First-principles data

crystal	case	theory	remark	¹⁴N isotropic hyperfine coupling constant [MHz]	¹⁴N dipolar HFCC A_dip (A∥ = A_iso + 2A_dip) [MHz]
aluminum nitride (AlN)	Si-N pair (Si_{Al}–Nᵢ), charge -1, spin 1/2, about C1 symmetry, nucleus: N with 1 N at 1.47 Å, 1 Si at 1.71 Å and 3 Al at 2.00 to 2.22 Å, part of the defect, 1.71 Å from the atom with the most spin	r²SCAN on HSE06 geometries	this charge is never the stable one; in a test radical the isotropic part was over 25% off the all-electron value	-0.14	0.13